## NdCoSi in P4/nmm
r2SCAN results
non-4f contribution to the total magnetic moment: 0.00 μB per formula unit

## TmFe₄Si₂ in Pnnm, No. 58
r2SCAN results
non-4f contribution to the total magnetic moment: 9.02 μB per formula unit
non-4f contribution to the magnetisation: 1.08 T
Fermi-level spin polarization in percent (4f moments excluded): 33

## TbFe₂Al₁₀ in Cmcm, No. 63
r2SCAN results
non-4f contribution to the total magnetic moment: 0.00 μB per formula unit

## TmMn2Ge2 in I4/mmm
r2SCAN results
non-4f contribution to the total magnetic moment: 0.00 μB per formula unit

## NdFe₁₂B₆ in R3̄m, No. 166
r2SCAN results
non-4f contribution to the total magnetic moment: 25.81 μB per formula unit
non-4f contribution to the magnetisation: 1.49 T
Fermi-level spin polarization in percent (4f moments excluded): -30

## DyFeSi in P4/nmm, No. 129
r2SCAN results
non-4f contribution to the total magnetic moment: 0.00 μB per formula unit

## Cs3Tm3PaS8 in R-3m
r2SCAN+rVV10 results
non-4f contribution to the total magnetic moment: 0.00 μB per formula unit

## Na3TbMo2O6 in C2/m
r2SCAN+U results
non-4f contribution to the total magnetic moment: 0.00 μB per formula unit

## Ba₃Ho₂Cu₂PtO₁₀ in C2/m, No. 12
r2SCAN results
non-4f contribution to the total magnetic moment: 0.00 μB per formula unit

## CaSmCuO3Cl in P4/nmm
r2SCAN+U results
non-4f contribution to the total magnetic moment: 0.00 μB per formula unit

## Er₃CrS₆ in Pnnm, No. 58
r2SCAN results
non-4f contribution to the total magnetic moment: 3 μB per formula unit
non-4f contribution to the magnetisation: 0.18 T

## Er₂CuB₄O₁₀ in P2₁/c, No. 14
r2SCAN+U results
non-4f contribution to the total magnetic moment: 1 μB per formula unit
non-4f contribution to the magnetisation: 0.077 T

## Er₂Cu₂O₅ in Pna2₁, No. 33
r2SCAN+U results
non-4f contribution to the total magnetic moment: 0.00 μB per formula unit

## Tb₃CoGaS₇ in P6₃, No. 173
r2SCAN results
non-4f contribution to the total magnetic moment: 0.00 μB per formula unit

## Ba₂SmMoO₆ in P1̄, No. 2
r2SCAN+U results
non-4f contribution to the total magnetic moment: 0.00 μB per formula unit

## HoMn₂O₅ in Pbam, No. 55
r2SCAN+U results
non-4f contribution to the total magnetic moment: 0.00 μB per formula unit